## NiPr<sub>2</sub> neutral loss (TaCl<sub>4</sub>(NiPr<sub>2</sub>)⁻ → TaCl<sub>4</sub>⁻, gas phase)
ωB97M-V//ωB97X-D3(BJ) results
remark: not checked against measurements; a ground state's spin is unsure
ΔE of dissociation at 0 K: 3.35 eV

## elementary step HCOOH* → HCO* + OH* over Mo(110) in the presence of 3.6 preadsorbed PF<sub>3</sub> species per nm², simulation cell of 1.12 nm² in the surface plane
optB88-vdW//rev-vdW-DF2 results
remark: the same calculation in rev-vdW-DF2 missed its lab check on clean surfaces' barriers
E<sub>TS</sub> − E<sub>IS</sub>, with the adsorbed reactant as initial state: 0.25 eV
reverse reaction barrier with respect to separately adsorbed products: 1.79 eV
ΔE<sub>TS</sub> relative to the clean surface (gas-phase reference for both): -0.14 eV

## w-BeO:Zn with Zn at 4.17% of cation sites, zero stress, single Be<sub>46</sub>Zn<sub>2</sub>O<sub>48</sub> SQS, lowest-energy unconstrained switching path found, 48 f.u. reversed
PBEsol results
remark: not checked against measurements
barrier height for polarization switching: 54.9 meV per formula unit

## θ-alumina, fluorine dopant on an oxygen site neighboring a magnesium dopant on an aluminum site, charge +1, spin 1/2, on the O site with 3 Al at a mean 1.83 Å and the Al site with 6 O at a mean 1.93 Å, about C1 symmetry, nucleus: O with 2 Al at 1.83 to 1.98 Å and 1 Mg at 2.10 Å, with the most spin
DD-PBE0 on HSE06 geometries results
remark: HSE06, which gave the structure, may spread the hole too far
¹⁷O A<sub>iso</sub>: -59.1 MHz
¹⁷O anisotropic HFCC A<sub>aniso</sub> (A∥ = A<sub>iso</sub> + 2A_aniso): -129 MHz
nuclear quadrupole coupling constant of ¹⁷O: -14.9 MHz
net unpaired spin inside the atomic Voronoi polyhedron: 0.863 electrons